Computed values

Sr2RhZn in Amm2 by r²SCAN => ε<sub>2</sub>^inter(3 eV) 8.7, ε<sub>2</sub>^inter(5 eV) 2.5